Task: estimate the LAK with a full core hole on r2SCAN geometries result for an O atom (neighbours Zn at 1.86 Å (which has 3 O), Zn at 1.89 Å (4 O), In at 2.05 Å (5 O)) in low-density amorphous InGaZnO₄ (5.24 g/cm³) (quenched sample no. 8, free of defects, convolved with a 1 eV broadening function, energies calibrated on the observed peak of ZnO) (remark: not checked against measurements; a learned potential made the glass).
Answer: O K-edge σ_abs at peak 1 of 4 0.87 Mb, O K-edge absorption cross section at the 2nd of 4 peaks 0.84 Mb, O K-edge NEXAFS cross section at the 3rd of 4 maxima 0.44 Mb and O K-edge XAS peak cross-section (peak 4 of 4) 0.43 Mb